Calculated properties

[r2SCAN+D3(BJ)] Ca5Au4Mg in P4/mmm, +2.4% uniaxial strain along [001], other dimensions held: N(E) within ~0.2 eV of EF = 0.677 states/eV per atom
[LDA] tetragonal Mo2B in I4/mcm, No. 140, -0.5% uniaxial strain along [001]: N(E) within ~0.2 eV of EF = 0.727 states/eV per atom